DFT results

tetragonal GdFe2B2 (I4/mmm)
functional: SevenNet-0 (machine-learned potential)
V/N: 13 Å³/atom

trigonal Hf3S5Te (P31m), two-dimensional (2D) nanosheet, thickness of 4 layers
functional: r2SCAN+D3(BJ)
cleaving energy: 0.3 J/m2

tetragonal Zr2N2O (I4/mmm), (101)-oriented surface, 3.8 Å slab
functional: r2SCAN+D3(BJ)-ATM+SOC
electron affinity (EA): 1.9 eV

hexagonal Hf4GaSnN2 (P-6m2), neutral oxygen in an interstitial position (O_i), 32-atom simulation cell, with respect to the elemental phases
functional: mBEEF
remark: doubtful: it includes the strain energy of another functional's geometry
ΔEf: -3.2 eV